{"formula": "tantalum titanium tin selenide TaTi2Sn2Se10", "sg": "C2/m", "xc": "OFR2", "remark": "doubtful: it includes the strain energy of another functional's geometry", "E_form [eV/atom]": -0.79}
{"formula": "Ti2CoNi2Si4", "sg": "P3m1", "xc": "DFT-PBEsol", "E_form [eV/atom]": -0.67}
{"formula": "Pt8Zn4SiGe3", "sg": "Cm", "xc": "MACE-MPA-0 (machine-learned potential)", "E_form [eV/atom]": -0.50}
{"formula": "SrPbZn2O2S2", "sg": "P3m1", "case": "isolated sheet, 1 monolayer", "xc": "r2SCAN+rVV10", "E_form [eV/atom]": -1.40}
{"formula": "Sc6Si2C", "sg": "Fm-3m", "xc": "OFR2", "remark": "doubtful: it includes the strain energy of another functional's geometry", "E_form [eV/atom]": -0.56}
{"formula": "yttrium indium oxide YIn5O9", "sg": "Cm", "xc": "SevenNet-l3i5 (machine-learned potential)", "E_form [eV/atom]": -1.82}
{"formula": "YPdBC", "sg": "P4/nmm", "xc": "DFT (LDA)", "remark": "doubtful: it includes the strain energy of another functional's geometry", "E_form [eV/atom]": -0.57}
{"formula": "Ce4Cu4O4TeS3", "sg": "I4mm", "xc": "DFT-PBEsol", "E_form [eV/atom]": -1.93}
{"formula": "barium calcium lanthanum nitride Ba3CaLa2N4", "sg": "Pm", "xc": "rev-vdW-DF2", "E_form [eV/atom]": -0.98}
{"formula": "TaNbPd12Zn2", "sg": "I4/mmm", "xc": "SOGGA", "E_form [eV/atom]": -0.48}
{"formula": "Sc5Sb4Bi", "sg": "Immm", "xc": "DFT (LDA)", "remark": "doubtful: it includes the strain energy of another functional's geometry", "E_form [eV/atom]": -0.96}
{"formula": "scandium aluminum indium telluride ScAlInTe4", "sg": "Imma", "xc": "DFT (r2SCAN)", "E_form [eV/atom]": -0.74}
{"formula": "Ba2FeNbO6 (barium ferroniobate)", "sg": "Fm-3m", "xc": "DFT (r2SCAN)", "remark": "not the ground state", "E_form [eV/atom]": -2.89}
{"formula": "ZrCuGa intermetallic", "sg": "P-6m2", "xc": "r2SCAN+D3(BJ)-ATM", "remark": "doubtful: it includes the strain energy of another functional's geometry", "E_form [eV/atom]": -0.52}
{"formula": "Cs2NbI6", "sg": "Fm-3m", "xc": "DFT (r2SCAN)", "E_form [eV/atom]": -1.30}
{"formula": "HfTi2N2", "sg": "Immm", "xc": "r2SCAN+D3(BJ)-ATM+SOC", "remark": "doubtful: it includes the strain energy of another functional's geometry", "E_form [eV/atom]": -1.72}